Simulation summary

Formula & Symmetry & System & Functional & Total magnetic moment per atom [μ_B/atom] \\
\hline
(110) Co$_2$Fe$_3$Ni$_3$ surface & P4mm & 8.6 Å thick layer & PBEsol & 1.7 \\
L10 CoNi & P4/mmm & (110) surface, 6.9 Å film & LDA & 1.2 \\
(010) Cu$_5$Ni surface & Amm2 & 3.8 Å thick layer & r2SCAN+rVV10 & 0.1 \\
(001) NiO$_4$W surface & P2$_1$/c & 7.5 Å thick layer & r2SCAN & 0.3 \\
FeIr2 & P-3m1 & - & HSE06 & 1.2 \\
Ni3Cu & P4/mmm & (110) surface, 5.2 Å film & r2SCAN+rVV10 & 0.5 \\
CuMn$_2$Ni$_2$Pd & I4/mmm & - & PBEsol & 1.5 \\
FrTe$_2$V & C2/c & - & HISS & 0.5 \\
Ge$_2$Mn & I4/mcm & - & optB86b-vdW & 0.5 \\
(100) O$_4$TiV surface & I4$_1$md & 9.7 Å thick layer & LDA+U & 0.2 \\
Ni3W & Pm-3m & - & PBEsol & 0.4 \\
RhPd3 & I4/mmm & - & PBEsol & 0.3 \\
(100) CoMoNi$_2$ surface & I4/mmm & 5.2 Å thick layer & r2SCAN & 0.5 \\
RbVBr3 & - & (10-10) film, about 13 Å thick, with Cs for the outermost Rb & PBEsol & 0.6 \\
(100) Ni$_6$PtZn$_2$ surface & C2/m & 15.1 Å thick layer & PBEsol & 0.3 \\
(101) Al$_3$FeMn$_2$ surface & P4/mmm & 10.8 Å thick layer & r2SCAN & 1.2 \\